gallium sesquioxide in C2/m, No. 12 (β-Ga₂O₃ prototype, setting b < c < a, β = 104°, tensile axis ∥ [001], other σij = 0) was studied in r²SCAN, where its shortest Ga-O distance (among the unstrained crystal's neighbours, at the highest stress) equals 1.85 Å and its longest Ga-O distance (among the unstrained crystal's neighbours, at the highest stress) equals 2.09 Å.